Calculated properties

According to DFT-HSE06, a neutral vacancy on the hafnium sublattice (VHf) (site 2 of 2) in Hf2N4NbTi (space group I-4m2, No. 119) (32 atoms per supercell, pure elements as reference) (remark: doubtful: it includes the strain energy of another functional's geometry) has a defect formation energy of 2.27 eV.

At the DFT-HSE06 level, a neutral vacancy on the hydrogen sublattice (VH) (site 1 of 2) in Cl4H2O2Rb2Se (space group Cmc21, No. 36) (44 atoms per supercell, pure elements as reference) (remark: doubtful: it includes the strain energy of another functional's geometry) shows a defect formation energy of 3.12 eV.

According to r²SCAN+SOC, a neutral tin-on-tellurium antisite (SnTe) (next to 2 Re and 1 Sn) in Re3S4SnTe4 (space group R3m, No. 160) (24 atoms per supercell, pure elements as reference) (remark: doubtful: it includes the strain energy of another functional's geometry) has a defect formation energy of 0.93 eV.

At the PET-OMat-S (machine-learned potential) level, a neutral vacancy on the lanthanum sublattice (VLa) (next to 3 Pd and 4 Zn) in La2PdZn (space group P21/m, No. 11) (32 atoms per supercell, pure elements as reference) shows a defect formation energy of 1.87 eV.